DFT results

r2SCAN+rVV10 run on K4SnSiSe6 (P1) finished: mean net atomic charge of K from Bader analysis = 0.82 e, mean net atomic charge of Sn from Bader analysis = 1.25 e, mean net atomic charge of Si from Bader analysis = 2.19 e, mean net atomic charge of Se from Bader analysis = -1.12 e
r2SCAN meta-GGA run on Ca4Pd2Ag (Cm) finished: mean net atomic charge of Ca from Bader analysis = 1.28 e, mean net atomic charge of Pd from Bader analysis = -1.82 e, mean net atomic charge of Ag from Bader analysis = -1.49 e
r2SCAN meta-GGA run on Sc3RuIn3Si2 (P-62m) finished: mean net atomic charge of Sc from Bader analysis = 1.54 e, mean net atomic charge of Ru from Bader analysis = -1.43 e, mean net atomic charge of In from Bader analysis = -0.05 e, mean net atomic charge of Si from Bader analysis = -1.52 e
r2SCAN+rVV10 run on orthorhombic Sc3Te4 (Pbam, No. 55) finished: mean net atomic charge of Sc from Bader analysis = 1.61 e, mean net atomic charge of Te from Bader analysis = -1.21 e
r2SCAN meta-GGA run on tetragonal Sc5Pd4Pt (P4/mmm, No. 123) finished: mean net atomic charge of Sc from Bader analysis = 1.62 e, mean net atomic charge of Pd from Bader analysis = -1.57 e, mean net atomic charge of Pt from Bader analysis = -1.79 e
r2SCAN meta-GGA run on tetragonal GdRuIrSi2 (I-4m2, No. 119) finished: mean net atomic charge of Gd from Bader analysis = 1.67 e, mean net atomic charge of Ru from Bader analysis = -0.95 e, mean net atomic charge of Ir from Bader analysis = -1.82 e, mean net atomic charge of Si from Bader analysis = 0.55 e
r2SCAN meta-GGA run on orthorhombic silicon nitride imide (Si2N3H) (Cmc2_1, No. 36) finished: mean net atomic charge of Si from Bader analysis = 3.21 e, mean net atomic charge of N from Bader analysis = -2.28 e, mean net atomic charge of H from Bader analysis = 0.42 e
r2SCAN meta-GGA run on monoclinic Na4InSbO6 (C2, No. 5) finished: mean net atomic charge of Na from Bader analysis = 0.87 e, mean net atomic charge of In from Bader analysis = 1.89 e, mean net atomic charge of Sb from Bader analysis = 2.95 e, mean net atomic charge of O from Bader analysis = -1.38 e
r2SCAN+U run on cubic Mn3B7O13Br (F-43c, No. 219) finished: mean net atomic charge of Mn from Bader analysis = 1.56 e, mean net atomic charge of B from Bader analysis = 2.43 e, mean net atomic charge of O from Bader analysis = -1.61 e, mean net atomic charge of Br from Bader analysis = -0.75 e
r2SCAN meta-GGA run on Y4Pd3Ga16 (P4/mmm) finished: mean net atomic charge of Y from Bader analysis = 1.56 e, mean net atomic charge of Pd from Bader analysis = -0.91 e, mean net atomic charge of Ga from Bader analysis = -0.22 e
r2SCAN+rVV10 run on NiP2S6 (C2) finished: mean net atomic charge of Ni from Bader analysis = 0.77 e, mean net atomic charge of P from Bader analysis = 1.25 e, mean net atomic charge of S from Bader analysis = -0.55 e
r2SCAN+rVV10 run on monoclinic Ba2YPuS6 (P2_1/c, No. 14) finished: mean net atomic charge of Ba from Bader analysis = 1.52 e, mean net atomic charge of Y from Bader analysis = 2.01 e, mean net atomic charge of Pu from Bader analysis = 1.97 e, mean net atomic charge of S from Bader analysis = -1.17 e